At the HSE06@PBE level, the (10-10) surface of In5GaP6 in P31m (6.2 Å film) shows a conduction band minimum below the vacuum level of 4.00 eV.